DFT results

- Pd4Au3Ga [I4/mmm]: r2SCAN electric field gradient V_zz at Pd -3.96 ×10²¹ V/m², asymmetry parameter η of the Pd EFG tensor 0.14, Pd quadrupolar coupling constant C_Q (absolute value) 63.2 MHz, highest zero-field quadrupole resonance frequency of the Pd nuclei 18.9 MHz, electric field gradient V_zz at Ga -2.08 ×10²¹ V/m², asymmetry parameter η of the Ga EFG tensor 0.00